Computed values

With r2SCAN+rVV10, we obtain for MgAuInS2 (space group P21/m) a density ρ of 6.69 g/cm3, a formation energy ΔE$_{cp}$ relative to the most competing phases of 193 meV atom⁻¹, an atomization energy per atom of 3.68 eV/atom and a D(E$_F$) of 0.11 per eV per atom. Calculations on a Cr4 Cu1 O1 S7 V1(11$\bar{2}$0) slab (space group #160) with r²SCAN yield a work function φ of 5.20 eV. With r²SCAN, we obtain for Ba4 Lu2 O10 (space group #12) an enthalpy of formation of -2.58 eV/atom. With r2SCAN+U, we obtain for Fe4 Ga2 O9 (space group #12) an energy advantage of parallel spin alignment over the best alternative arrangement of -135 meV per magnetic atom. Calculations on Fe1 Te2 Tl1 (space group #43) with r2SCAN+rVV10 yield a largest site-resolved magnetic moment of 3.37 Bohr magnetons, a saturation magnetic polarisation J$_s$ of 0.00 T and an energy advantage of parallel spin alignment over the best alternative arrangement of -354 meV per magnetic atom. With LDA, we obtain for As8 Cd1 Ga6 Ge1 (space group #216) a shear modulus of 35 GPa and a Young's modulus of 90 GPa. With r²SCAN, we obtain for Ba3Sn3Bi4 (space group I-43d) a density ρ of 7.06 g/cm3, a formation energy ΔE$_{cp}$ relative to the most competing phases of 142 meV atom⁻¹, an atomization energy per atom of 3.05 eV/atom and a D(E$_F$) of 0.52 per eV per atom. With r²SCAN, we obtain for Au3 O6 Y1 (space group #12) an enthalpy of formation of -1.06 eV/atom.